Calculated properties

4H-SiC (space group P6₃mc) with 0.781% of the Si atoms replaced by N (3.8×10²⁰ cm⁻³), neutral impurity under periodic boundary conditions, cubic-like (k) site surrounded by 4 C, site-symmetry group m (C$_s$), cell held at the undoped r2SCAN lattice, without spin-orbit coupling by r2SCAN meta-GGA (remark: not checked against measurements; another form is close in energy, and other methods may prefer it) => computed second-lowest minority-spin impurity band in the forbidden gap, mean energy relative to the valence band edge 2.10 eV, computed lower band edge of the second-lowest minority-channel impurity band in the gap above E$_V$ 1.89 eV, computed top edge of the second-lowest spin-minority impurity band in the band gap relative to the valence band maximum 2.21 eV, filling fraction of the second-lowest in-gap impurity band in the minority-spin channel 0.0 %, percentage of the second-lowest minority-spin in-gap impurity band on N 26 %, 2nd-lowest minority-spin in-gap IB weight on N's neighbors 31 %
3C-SiC (F-43m) with Cd on 6.25% of the Si sites (3.0×10²¹ cm⁻³), periodic array of neutral dopants, at the undoped r2SCAN lattice, no spin-orbit coupling by TASK on r²SCAN geometries (remark: not checked against measurements; its carriers are neither clearly free nor bound; the valence band edge is ill-defined) => computed second-lowest minority-spin impurity band in the forbidden gap, mean energy relative to the valence band edge 0.68 eV, computed lower band edge of the second-lowest minority-channel impurity band in the gap above E$_V$ 0.49 eV, computed top edge of the second-lowest spin-minority impurity band in the band gap relative to the valence band maximum 0.89 eV, filling fraction of the second-lowest in-gap impurity band in the minority-spin channel 5 %, percentage of the second-lowest minority-spin in-gap impurity band on Cd 18 %, 2nd-lowest minority-spin in-gap IB weight on Cd's neighbors 40 %